| crystal | theory | result |
|---|---|---|
| In0.1875Al0.125Ga0.6875As/GaAs1−xSbx (x = 0.375) interface, coherently strained to (001)-oriented GaAs | HSE06 + spin-orbit coupling | conduction-band edge of GaAs0.625Sb0.375 above that of In0.1875Al0.125Ga0.6875As 0.164 eV; valence-band edge of In0.1875Al0.125Ga0.6875As above that of GaAs0.625Sb0.375 -0.535 eV; calculated band gap of In0.1875Al0.125Ga0.6875As 1.23 eV; calculated band gap of GaAs0.625Sb0.375 0.859 eV |
| P63/mmc Li3P(0001) on C2221 Y3TaO7(110) | r2SCAN+rVV10 | W_sep 1.05 J m⁻²; shortest interfacial contact distance 1.81 Å; interface dipole -0.769 eV |
| Fd-3m LaRu2(110) on P63mc AlN(11-20) | r2SCAN+rVV10 | shortest interfacial contact distance 2.16 Å; interface dipole -0.315 eV |
| cubic lithium bromide (100)/tetragonal Ga2AsP(100) [zincblende (110)], fit 2 | r2SCAN+rVV10 | W_sep 0.402 J m⁻²; shortest interfacial contact distance 2.63 Å; interface dipole -0.748 eV |